DFT results

Within HSE06+D3(BJ), monoclinic C12H6N2O2S2 in P2_1/c, monoclinic (at 2 GPa) is found to have a theoretical band-gap energy of 1.50 eV.
tetragonal LiO2Br in P4_2/ncm, tetragonal (+2.4% biaxial strain in the (001) plane) was studied in SCAN, where its theoretical band-gap energy equals 2.05 eV.
monoclinic C8H2F4O4 in C2/m, monoclinic was studied in HSE06+D3(BJ), where its theoretical band-gap energy equals 5.25 eV.
Within DFT-PBEsol, orthorhombic Y3Mn4Ge4 in Immm, orthorhombic is found to have a theoretical band-gap energy of 0.00 eV.
Within OFR2, WNi4 in I4/m (+3% biaxial strain in the (110) plane, other dimensions held) is found to have a theoretical band-gap energy of 0.00 eV.
Within DFT-PBEsol, orthorhombic Ag2HgPbSe4 in Pmn2_1, orthorhombic is found to have a theoretical band-gap energy of 0.00 eV.
triclinic KHSO3 in P-1, triclinic was studied in HSEsol, where its theoretical band-gap energy equals 6.30 eV.
Within r2SCANh, orthorhombic MgZn5S6 in C222, orthorhombic is found to have a theoretical band-gap energy of 3.59 eV.